First-principles data

GaPtYCa [Amm2, orthorhombic] / r2SCAN / lattice parameter a 4.087 Å / b-axis length 4.025 Å / c 11.49 Å / theoretical density 6.919 g/cm³ / mean nearest-neighbour distance 2.810 Å
NaK₂H₂F [Cm, monoclinic] / r2SCAN / lattice parameter a 19.38 Å / b-axis length 3.724 Å / c 6.508 Å / theoretical density 1.835 g/cm³ / mean nearest-neighbour distance 2.549 Å / angle between the a and c axes of the conventional cell 109.6 deg
PtZnLa₂O₆ [R3̄, rhombohedral] / HSE06 / lattice parameter a 5.697 Å / c 13.31 Å / theoretical density 8.449 g/cm³ / mean nearest-neighbour distance 2.085 Å
Ca2La4Sn2ON [I4/mmm] / r2SCAN / lattice parameter a 7.174 Å / c 9.828 Å / theoretical density 5.930 g/cm³ / mean nearest-neighbour distance 2.687 Å
TaTl₂KO₄ [Cm, monoclinic], biaxial ε_∥ = -1%, (001) plane / r2SCAN / lattice parameter a 10.43 Å / b-axis length 6.297 Å / c 5.974 Å / theoretical density 6.867 g/cm³ / mean nearest-neighbour distance 2.099 Å / shortest K nearest-neighbour distance 2.619 Å
AlLaLi₂O₄ [I4̄2m, tetragonal] / r2SCAN / lattice parameter a 5.187 Å / c 6.660 Å / theoretical density 4.518 g/cm³ / mean nearest-neighbour distance 1.907 Å
Sn₃HfS₃Se₅ [P3m1, trigonal] / r2SCAN+D3(BJ) / lattice parameter a 3.750 Å / c 24.48 Å / theoretical density 5.712 g/cm³ / mean nearest-neighbour distance 2.636 Å / shortest Sn nearest-neighbour distance 2.599 Å / longest Sn bond length in the first coordination shell 2.690 Å
As4Se3 [R-3m], at 6 GPa / r2SCAN+D3(BJ) / lattice parameter a 3.704 Å / c 35.90 Å / theoretical density 6.265 g/cm³ / mean nearest-neighbour distance 2.578 Å / shortest As nearest-neighbour distance 2.494 Å / longest As bond length in the first coordination shell 2.731 Å